Computed values

crystal & space group & system & functional & remark & result \\
\hline
Cd2TeSe & P-4m2 & H_i center & DD-RSH-CAM & - & (+/-) defect level above the top of the valence band 1.61 eV; (+/-) defect level below the bottom of the conduction band 0.15 eV \\
Cu2Al2Te3Se & C2 & N_Se center & hybrid DFT (HSE06) & - & (0/-) defect level above the top of the valence band 0.06 eV; (0/-) defect level below the bottom of the conduction band 1.99 eV \\
BiTeI & P2_1/m & Mn_Bi center & DD-RSH-CAM & - & (0/-) defect level above the top of the valence band 0.18 eV; (0/-) defect level below the bottom of the conduction band 1.63 eV \\
2H-MoS2 & P63/mmc & Cl on S's site next to a vacancy of Mo & hybrid DFT (HSE06) & Cl_S–v_Mo(-3) may not be converged & (2-/3-) defect level above the top of the valence band 1.42 eV; (2-/3-) defect level below the bottom of the conduction band 0.02 eV \\
pyrochlore Y2Ge2O7 & Fd-3m & Cl_O center, 48f site at (0.42, 0.12, 0.12) & hybrid DFT (HSE06) & further charges may be stable & (+/-) defect level above the top of the valence band 5.09 eV; (+/-) defect level below the bottom of the conduction band 0.10 eV \\
ilmenite-type LiNbO3 & - & Ti_Nb center & hybrid DFT (HSE06) & - & (2+/+) defect level above the top of the valence band 0.91 eV; (2+/+) defect level below the bottom of the conduction band 4.58 eV; (+/-) defect level above the top of the valence band 1.33 eV; (+/-) defect level below the bottom of the conduction band 4.16 eV \\
CuAl3P2Se2 & P-4m2 & H_i center & hybrid DFT (HSE06) & - & (+/-) defect level above the top of the valence band 0.75 eV; (+/-) defect level below the bottom of the conduction band 1.15 eV \\
quartz (SiO2) & P3_221 & P_Si–V_O complex & PBE0 & the host may rearrange around P_Si–v_O(+2) & (2+/+) defect level above the top of the valence band 1.60 eV \\
sillenite Bi12GeO20 & - & Ge_Bi center & r²SCAN with HSE06 band edges & - & (+/-) defect level above the top of the valence band 2.28 eV; (+/-) defect level below the bottom of the conduction band 1.35 eV \\
Ag2ZnSnTe4 & I-4 & Sr on Ag's site, site 2c at 0 0.5 0.25 & r²SCAN+rVV10 with HSE06 band edges & - & (+/0) defect level above the top of the valence band 0.87 eV; (+/0) defect level below the bottom of the conduction band 0.01 eV \\
rhombohedral BiI3 & R-3 & La on Bi's site & r²SCAN+rVV10 with HSE06 band edges & further charges may be stable & (0/2-) defect level above the top of the valence band 2.83 eV; (0/2-) defect level below the bottom of the conduction band 0.25 eV \\
Cu2CdSiSe2S2 & C2 & V_Cu center & r²SCAN with HSE06 band edges & - & (0/-) defect level above the top of the valence band 0.10 eV; (0/-) defect level below the bottom of the conduction band 1.77 eV \\
SrTiN2 & P4/nmm & O_N center, 2c site (0.25, 0.25, 0.68) & hybrid DFT (HSE06) & further charges may be stable & (+/0) defect level above the top of the valence band 1.96 eV; (+/0) defect level below the bottom of the conduction band 0.00 eV \\
BiCu3S3 & P212121 & Pb on Bi's site & r²SCAN with HSE06 band edges & - & (0/-) defect level above the top of the valence band 0.07 eV; (0/-) defect level below the bottom of the conduction band 1.64 eV \\
chalcopyrite CdGeP2 & I-42d & C_P center & r²SCAN with HSE06 band edges & - & (0/-) defect level above the top of the valence band 0.02 eV; (0/-) defect level below the bottom of the conduction band 1.65 eV \\
SrO2 & C2/c & F_O center & DD-RSH-CAM & - & (+/0) defect level above the top of the valence band 2.56 eV; (+/0) defect level below the bottom of the conduction band 5.08 eV; (0/-) defect level above the top of the valence band 3.46 eV; (0/-) defect level below the bottom of the conduction band 4.18 eV \\
SnGeTe2 & R3m & V_Ge center & hybrid DFT (HSE06) & - & (0/-) defect level above the top of the valence band 0.00 eV; (0/-) defect level below the bottom of the conduction band 0.28 eV; (-/2-) defect level above the top of the valence band 0.03 eV; (-/2-) defect level below the bottom of the conduction band 0.25 eV \\
Na2Ba2UO2S4 & P-1 & V_S center, 2i Wyckoff site with reduced coordinates (0.32, 0.66, 0.82) & DD-RSH-CAM & further charges may be stable & (2+/+) defect level above the top of the valence band 1.86 eV; (2+/+) defect level below the bottom of the conduction band 1.80 eV; (+/0) defect level above the top of the valence band 2.99 eV; (+/0) defect level below the bottom of the conduction band 0.67 eV \\
Bi2O2(TeO3) & Aem2 & Cl_O center, 4c site (0.21, 0.25, 0.35) & hybrid DFT (HSE06) & - & (+/-) defect level above the top of the valence band 2.89 eV; (+/-) defect level below the bottom of the conduction band 0.25 eV \\
rock salt BaS & - & O_S center & r²SCAN+rVV10 with HSE06 band edges & - & (2+/+) defect level above the top of the valence band 0.31 eV; (2+/+) defect level below the bottom of the conduction band 2.81 eV; (+/0) defect level above the top of the valence band 0.44 eV; (+/0) defect level below the bottom of the conduction band 2.68 eV \\
K2AgAs3Se6 & P21/c & Ho on Ag's site & DD-RSH-CAM & further charges may be stable; 4f levels left out & (2+/0) defect level above the top of the valence band 1.00 eV; (2+/0) defect level below the bottom of the conduction band 1.57 eV \\
pseudocubic Si3P4 & P-43m & Si on P's site & r²SCAN with HSE06 band edges & - & (+/0) defect level above the top of the valence band 0.54 eV; (+/0) defect level below the bottom of the conduction band 0.47 eV \\
wurtzite AlN & P63mc & O on N's site next to S on N's site & PBE0 & at or just beyond a band edge in HSE06 & (0/-) defect level above the top of the valence band 6.14 eV; (0/-) defect level below the bottom of the conduction band 0.18 eV \\
Ti2Pd2AlSb & I-42d & Te_Sb center & hybrid DFT (HSE06) & further charges may be stable & (+/0) defect level above the top of the valence band 0.85 eV; (+/0) defect level below the bottom of the conduction band 0.02 eV \\